Simulation summary

Crystal & Symmetry & System & measured & Method & Remark & Result \\
\hline
rock-salt ScSe & Fm-3m & - & a = 5.398 Å (NaCl type, 298 K) & DFT (PBEsol) & - & density 5.250 g/cm³; mean distance to the nearest neighbour 2.696 Å; lattice constant a 5.392 Å; mean distance from the Se site to its 6 nearest neighbours 2.696 Å \\
TiSiO4 & Cmmm & - & Ti0.5Si0.5O2 (alloy): static permittivity 23 (sol-gel film calcined at 600 C, 0.5 kHz to 13 MHz, approximate) & DFT (PBEsol) & doubtful & static dielectric constant 102.3 \\
Ga3P2As & Cc & -3% (001) biaxial strain, out-of-plane dimension fixed & - & DFT (PBE) & doubtful & electron effective mass 0.25 m_e \\
SnZrSr2O6 & Pmm2 & - & - & DFT (PBE) & doubtful: it includes the strain energy of another functional's geometry & formation energy -2.64 eV/atom \\